According to DFT-HSE06, neutral In on the P site (next to 4 In) in In₆AlP₂As₅ [#8] (42-atom cell) (remark: doubtful: the moment doesn't fit the electron count, so bands are partly filled on this k-mesh) has a calculated energy gap between occupied and unoccupied states of 0.000 eV, a net magnetic moment of the simulation cell (spin only) of 1 μ_B and a maximum local spin moment of 0.126 μ_B.
At the sX-LDA level, substitutional Br on the S site (next to 3 Mo) in WMo₃S₄Te₄ [#187] (1 in 16) shows a calculated energy gap between occupied and unoccupied states of 0.000 eV, a net magnetic moment of the simulation cell (spin only) of 1 μ_B and a maximum local spin moment of 1.103 μ_B.
At the DFT (LDA) level, substitutional Bi on the Sn site (next to 3 S and 3 Se) in Sn₂GeS₂Se₄ [#156] (1 in 8) (remark: doubtful: it relaxed to a cell whose proportions differ from the given one's by over 8%) shows a calculated energy gap between occupied and unoccupied states of 0.000 eV.
At the revM11 level, Ir substituting for Si in Bi4Si3O12 [I-43d] (1 in 6) shows a calculated energy gap between occupied and unoccupied states of 7.936 eV, a net magnetic moment of the simulation cell (spin only) of 3 μ_B and a maximum local spin moment of 1.983 μ_B.